With LAK on r²SCAN geometries, we obtain for an O atom (bonded to 1 In and 2 Ga; 3.82 Å from the defect) at an O vacancy holding one H (charge -1; as H on metal; the missing O was bonded to 1 In and 2 Ga; nearest metals Ga at 1.3 Å, Ga at 1.8 Å, In at 2.4 Å, Ga at 3.1 Å and Ga at 3.6 Å) in indium gallium oxide (amorphous, 1 In per 5 Ga) (remark: such values missed their lab check; a learned potential made the glass; the structure isn't a minimum in HSE06; it may ionize in a larger cell; metals trap two of the electrons, and in HSE06 such forms are almost never as stable as charge +1) a C_Q (e²qQ/h) of ¹⁷O of 5.40 MHz.

With LAK on r²SCAN geometries, we obtain for an O atom (bonded to 3 Ga and 1 Zn; 2.51 Å from the defect) at an O vacancy (charge 0; the missing O was bonded to 1 Ga and 3 Zn; nearest metals Zn at 1.6 Å, Zn at 1.6 Å, Zn at 1.9 Å, Ga at 2.2 Å and Ga at 3.2 Å) in gallium zinc oxide (amorphous, 1 Ga per 1 Zn) (remark: such values missed their lab check; a learned potential made the glass) a C_Q (e²qQ/h) of ¹⁷O of 2.85 MHz.